Calculated properties

Formula; System; Method; Remark; Initial-state Ga 1s core-level binding energy shift relative to the Ga average in the defect-free film [eV]; Initial-state chemical shift of the Ga 1s XPS binding energy from the same atom's defect-free value [eV]
amorphous InGaZnO4 of low density (5.24 g/cm³); "Ga atom (with a share of the trapped electrons; neighbours O at 1.87, 1.89 and 1.92 Å; nearest metal Zn at 2.46 Å; 3.07 Å from the defect) at interstitial H (charge -1; as a hydroxyl; nearest metals Zn at 2.7 Å, In at 2.7 Å, Ga at 3.0 Å, Ga at 3.1 Å and In at 3.2 Å)"; r²SCAN; "not checked against measurements; a learned potential made the glass; metals trap two of the electrons, and in HSE06 such forms are almost never as stable as charge +1; includes a lasting rearrangement of the glass; without the cell's charged background, about 0.2 eV higher per unit of positive charge; with the core hole its sign may differ"; 0.35; 0.46